DFT results

| compound | space group | theory | heavier-to-lighter carrier mean effective mass ratio (r2SCAN) |
|---|---|---|---|
| K3TlF4 | Pm-3m | derived from a calculation of effective masses (r2SCAN on HSE06's structure, without spin-orbit coupling) | 1.20 |